Simulation summary

| Compound | System | Method | Remark | Isotropic part of the ¹¹⁵In hyperfine tensor [MHz] | Smallest-magnitude principal value of the ¹¹⁵In hyperfine tensor [MHz] | Middle eigenvalue of the In-115 hyperfine matrix (ordered by magnitude) [MHz] | ¹¹⁵In hyperfine coupling tensor principal component (largest in magnitude) [MHz] |
|---|---|---|---|---|---|---|---|
| amorphous InGaZnO4 | In atom (neighbours O at 2.13, 2.18, 2.20 and 2.33 Å; nearest metal Zn at 3.07 Å; 2.33 Å from the defect) with the most spin in its sphere at an O vacancy with one H 2.5 Å away (charge 0; as H on metal; the missing O was bonded to 2 In and 2 Zn; the metals nearest to the vacant site are In at 2.3 Å, Zn at 2.4 Å, Zn at 2.4 Å, In at 2.8 Å and Zn at 2.9 Å) | LAK on r²SCAN geometries | not checked against measurements; a learned potential made the glass; it may ionize in a larger cell; the isotropic part lacks core polarization; this form is never the stable one in HSE06 | 5445 | 5402 | 5410 | 5522 |